Relaxed structures from a DFT study of the gas-phase reaction MoCl5 + cyclo[OSiH2OSiH2OSiH2OSiH2] → Mo(OSiH2OSiH2OSiH2OSiH2Cl)Cl4; second reactant: a molecular model of a siloxane ring of four Si, surface modeled: silica

They can include metastable forms and fragments. Learned potentials proposed many of the starting structures.

A free molecule (5 Cl, 8 H, 1 Mo, 4 O and 4 Si atoms, doublet), relaxed in ωB97X-D3(BJ):
22
pbc="F F F"
Mo 2.186 0.321 0.128
Cl 3.994 0.832 1.317
Cl 1.012 2.245 0.799
Cl 2.746 1.419 -1.782
Cl 3.105 -1.627 -0.717
O 1.215 -0.567 1.358
Si -0.13 -0.501 2.355
H 0.103 0.591 3.318
H -0.215 -1.832 2.982
O -1.443 -0.252 1.444
Si -2.378 0.931 0.791
H -2.253 2.157 1.606
H -3.765 0.428 0.753
O -1.903 1.23 -0.74
Si -0.681 0.998 -1.776
H -1.195 0.455 -3.049
H 0.09 2.223 -1.979
O 0.332 -0.214 -1.148
Si 0.052 -1.858 -1.352
H 0.694 -2.32 -2.59
H 0.407 -2.583 -0.13
Cl -1.975 -2.076 -1.588
